Simulation summary

Pd2NiSb6 (P-31m, No. 162); MACE-MPA-0 (machine-learned potential); ΔE_f: -0.23 eV/atom
Y2ZnGa3 (P3m1); WC; N(E) within ~0.2 eV of E_F: 0.503 states/eV per atom